Calculated properties

Task: estimate the DFT-r2SCAN result for a tellurium dopant on a sulfur site (TeS) in zinc blende CdS.
Answer: unpaired electrons (charge +1) 1 and unpaired electrons (charge 0) 0.0

Q: What does DFT-r2SCAN give for the phosphorus interstitial (Pᵢ) in α-Al₂O₃ (remark: the spin is unsure; a lower state may be missing; the guest may have taken a host atom's site)?
A: The unpaired electrons (charge -3) is 0.0.

Task: estimate the r2SCAN+rVV10 result for a niobium dopant on an aluminum site (NbAl) in ordered Ga₀.₅Al₀.₅Sb (P-4m2, tetragonal) (chemically ordered alloy) (remark: the spin is unsure).
Answer: unpaired electrons (charge +1) 1, unpaired electrons (charge 0) 2, local moment on the Nb atom (charge +1, in its PAW sphere) 0.78 μB and local moment on the Nb atom (charge 0, in its PAW sphere) 1.37 μB

Task: estimate the DFT-r2SCAN result for a manganese dopant on a titanium site (MnTi) in macedonite (PbTiO₃).
Answer: unpaired electrons (charge +1) 2, unpaired electrons (charge 0) 3, unpaired electrons (charge -1) 4, unpaired electrons (charge -2) 5, local moment on the Mn atom (charge +1, in its PAW sphere) 2.14 μB and local moment on the Mn atom (charge 0, in its PAW sphere) 2.71 μB

Q: What does DFT-r2SCAN give for the titanium interstitial (Tiᵢ) in zinc blende ZnS (F-43m, cubic) (remark: the spin is unsure; a lower state may be missing; the guest may have taken a host atom's site)?
A: The unpaired electrons (charge 0) is 2 and the local moment on the Ti atom (charge 0, in its PAW sphere) is 1.54 μB.

Q: What does r2SCAN+rVV10 give for a platinum dopant on a zinc site (PtZn) in zinc telluride (ZnTe) (remark: the spin is unsure)?
A: The unpaired electrons (charge -1) is 1, the unpaired electrons (charge -2) is 0.0 and the local moment on the Pt atom (charge -1, in its PAW sphere) is 0.42 μB.

Task: estimate the DFT-r2SCAN result for a potassium dopant on an aluminum site (KAl) in MgAl₂O₄ spinel.
Answer: unpaired electrons (charge -1) 1 and unpaired electrons (charge -2) 0.0

Task: estimate the DFT-r2SCAN result for a lithium dopant on a boron site (LiB) in BN (F-43m, cubic) (remark: the spin is unsure).
Answer: unpaired electrons (charge +1) 3, unpaired electrons (charge 0) 2, unpaired electrons (charge -1) 1, unpaired electrons (charge -2) 0.0, local moment on the Li atom (charge +1, in its PAW sphere) 0.14 μB and local moment on the Li atom (charge 0, in its PAW sphere) 0.09 μB

Task: estimate the r2SCAN+rVV10 result for a boron dopant on an antimony site (BSb) in ordered AlSb₀.₅As₀.₅ (P-4m2, tetragonal) (chemically ordered alloy).
Answer: unpaired electrons (charge -1) 1, unpaired electrons (charge -2) 0.0 and local moment on the B atom (charge -1, in its PAW sphere) 0.17 μB

Task: estimate the DFT-r2SCAN result for Ce-site Ag in ceria (cerium(IV) oxide) (remark: the spin is unsure).
Answer: unpaired electrons (charge +4) 1, unpaired electrons (charge -1) 0.0, unpaired electrons (charge -2) 1, unpaired electrons (charge -3) 0.0, local moment on the Ag atom (charge +4, in its PAW sphere) 0.00 μB and local moment on the Ag atom (charge -2, in its PAW sphere) 0.42 μB

Q: What does r2SCAN+rVV10 give for a gold dopant on an arsenic site (AuAs) in monoclinic As₂Se₃ (4e position, CN = 3 (Se), average neighbour distance 2.43 Å) (remark: a lower state may be missing; the spin is unsure)?
A: The unpaired electrons (charge +1) is 1, the unpaired electrons (charge 0) is 0.0 and the local moment on the Au atom (charge +1, in its PAW sphere) is 0.17 μB.

Task: estimate the r2SCAN+rVV10 result for a molybdenum dopant on an antimony site (MoSb) in orthorhombic Sb₂S₃ (4c site, 5-fold coordinated by sulfur, average site–S distance 2.70 Å) (remark: the spin is unsure).
Answer: unpaired electrons (charge +3) 0.0, unpaired electrons (charge +2) 1, unpaired electrons (charge +1) 2, unpaired electrons (charge 0) 3, unpaired electrons (charge -2) 3 and local moment on the Mo atom (charge +2, in its PAW sphere) 0.93 μB

Q: What does DFT-r2SCAN give for a beryllium dopant on a tantalum site (BeTa) in ferroelectric LiTaO₃ (R3c, rhombohedral)?
A: The unpaired electrons (charge +3) is 0.0, the unpaired electrons (charge +2) is 1, the unpaired electrons (charge +1) is 0.0, the unpaired electrons (charge 0) is 1, the unpaired electrons (charge -1) is 0.0 and the unpaired electrons (charge -3) is 0.0.

Q: What does DFT-r2SCAN give for a palladium dopant on a niobium site (PdNb) in ferroelectric LiNbO₃ (R3c, rhombohedral) (remark: the spin is unsure)?
A: The unpaired electrons (charge -4) is 1, the unpaired electrons (charge -5) is 0.0, the local moment on the Pd atom (charge +2, in its PAW sphere) is 0.27 μB, the local moment on the Pd atom (charge +1, in its PAW sphere) is 0.26 μB, the local moment on the Pd atom (charge -2, in its PAW sphere) is 0.59 μB and the local moment on the Pd atom (charge -3, in its PAW sphere) is 1.27 μB.

Q: What does DFT-r2SCAN give for a bromine dopant on an oxygen site (BrO) in cubic Sc₂O₃ (Ia-3, cubic)?
A: The unpaired electrons (charge +5) is 0.0, the unpaired electrons (charge +2) is 1, the unpaired electrons (charge +1) is 0.0, the unpaired electrons (charge 0) is 1, the unpaired electrons (charge -1) is 0.0 and the local moment on the Br atom (charge +2, in its PAW sphere) is 0.21 μB.

Q: What does DFT-r2SCAN give for an iridium dopant on a boron site (IrB) in Al₇BN₈ (Cm, monoclinic) (chemically ordered alloy) (remark: the spin is unsure)?
A: The unpaired electrons (charge +2) is 0.0, the unpaired electrons (charge +1) is 1, the unpaired electrons (charge 0) is 2, the unpaired electrons (charge -3) is 1, the unpaired electrons (charge -4) is 0.0 and the local moment on the Ir atom (charge +1, in its PAW sphere) is 0.56 μB.

Task: estimate the DFT-r2SCAN result for a scandium dopant on a germanium site (ScGe) in tetragonal GeO₂.
Answer: unpaired electrons (charge 0) 1 and unpaired electrons (charge -1) 0.0

Task: estimate the DFT-r2SCAN result for a beryllium dopant on an aluminum site (BeAl) in ordered In₀.₅Al₀.₅P (P-4m2, tetragonal).
Answer: unpaired electrons (charge 0) 1, unpaired electrons (charge -1) 0.0 and local moment on the Be atom (charge 0, in its PAW sphere) 0.00 μB

Task: estimate the DFT-r2SCAN result for a strontium dopant on a silicon site (SrSi) in ZrSiO₄ (I4₁/amd, tetragonal) (remark: the spin is unsure).
Answer: unpaired electrons (charge 0) 0.0, unpaired electrons (charge -1) 1 and unpaired electrons (charge -2) 0.0

Task: estimate the DFT-r2SCAN result for In on Mg's site in MgZn3Se4 (P-43m) (an ordered alloy).
Answer: unpaired electrons (charge +1) 0.0 and unpaired electrons (charge 0) 1

Q: What does r2SCAN+rVV10 give for an iridium dopant on a germanium site (IrGe) in cristobalite-like GeSe₂ (I-42d, tetragonal) (remark: the spin is unsure)?
A: The unpaired electrons (charge +1) is 0.0, the unpaired electrons (charge 0) is 1, the unpaired electrons (charge -1) is 0.0, the unpaired electrons (charge -2) is 1, the unpaired electrons (charge -3) is 0.0 and the local moment on the Ir atom (charge 0, in its PAW sphere) is 0.40 μB.

Task: estimate the DFT-r2SCAN result for an iridium dopant on a zinc site (IrZn) in inverse spinel Zn₂SnO₄ (P4₁22, tetragonal) (Wyckoff 4a site, 6-fold coordinated by O, mean neighbour distance 2.13 Å) (remark: the spin is unsure).
Answer: unpaired electrons (charge +3) 2, unpaired electrons (charge +2) 1, unpaired electrons (charge +1) 0.0, local moment on the Ir atom (charge +3, in its PAW sphere) 1.05 μB and local moment on the Ir atom (charge +2, in its PAW sphere) 0.67 μB

Q: What does DFT-r2SCAN give for the arsenic interstitial (Asᵢ) in orthorhombic perovskite PbZrO₃ (Pbam, orthorhombic) (remark: a lower state may be missing; the spin is unsure)?
A: The unpaired electrons (charge +5) is 0.0, the unpaired electrons (charge +3) is 0.0, the unpaired electrons (charge +2) is 1, the unpaired electrons (charge -1) is 0.0, the unpaired electrons (charge -3) is 0.0 and the local moment on the As atom (charge +2, in its PAW sphere) is 0.23 μB.

Task: estimate the DFT-r2SCAN result for interstitial Fe in Al8SbAs7 (F-43m) (an ordered alloy) (remark: a lower state may be missing).
Answer: unpaired electrons (charge +2) 4, unpaired electrons (charge +1) 3, unpaired electrons (charge 0) 2, local moment on the Fe atom (charge +2, in its PAW sphere) 3.11 μB, local moment on the Fe atom (charge +1, in its PAW sphere) 2.77 μB and local moment on the Fe atom (charge 0, in its PAW sphere) 2.15 μB

Task: estimate the DFT-r2SCAN result for a platinum dopant on a titanium site (PtTi) in lead zirconium titanium oxide (Pb₂ZrTiO₆) (R3m, rhombohedral) (remark: the spin is unsure).
Answer: unpaired electrons (charge +1) 1, unpaired electrons (charge 0) 0.0 and unpaired electrons (charge -2) 0.0

Q: What does DFT-r2SCAN give for a scandium dopant on a zinc site (ScZn) in ordered Mg₀.₁₂₅Zn₀.₈₇₅Se (F-43m, cubic) (ordered alloy, Wyckoff position 4b, coordinated by 4 Se at an average distance of 2.47 Å)?
A: The unpaired electrons (charge +1) is 0.0 and the unpaired electrons (charge 0) is 1.

Task: estimate the DFT-r2SCAN result for a calcium dopant on an yttrium site (CaY) in Y₃Al₅O₁₂ garnet.
Answer: unpaired electrons (charge 0) 1 and unpaired electrons (charge -1) 0.0

Task: estimate the DFT-r2SCAN result for a strontium dopant on a gallium site (SrGa) in ordered Ga₀.₇₅Al₀.₂₅P (P-43m, cubic) (chemically ordered alloy) (remark: the spin is unsure).
Answer: unpaired electrons (charge +1) 2, unpaired electrons (charge 0) 1, unpaired electrons (charge -1) 0.0, local moment on the Sr atom (charge +1, in its PAW sphere) 0.13 μB and local moment on the Sr atom (charge 0, in its PAW sphere) 0.04 μB

Q: What does r2SCAN+rVV10 give for the cobalt interstitial (Coᵢ) in gallium antimonide (GaSb) (remark: a lower state may be missing)?
A: The unpaired electrons (charge +1) is 2, the unpaired electrons (charge 0) is 1, the local moment on the Co atom (charge +1, in its PAW sphere) is 1.86 μB and the local moment on the Co atom (charge 0, in its PAW sphere) is 1.22 μB.

Task: estimate the DFT-r2SCAN result for vanadium (V, which isn't a vacancy) on B's site in cubic BAs (F-43m).
Answer: unpaired electrons (charge 0) 2, unpaired electrons (charge -1) 3, local moment on the V atom (charge 0, in its PAW sphere) 1.66 μB and local moment on the V atom (charge -1, in its PAW sphere) 1.98 μB

Task: estimate the DFT-r2SCAN result for the gold interstitial (Auᵢ) in rhombohedral LaAlO₃ (remark: the spin is unsure; a lower state may be missing; the guest may have taken a host atom's site).
Answer: unpaired electrons (charge -1) 0.0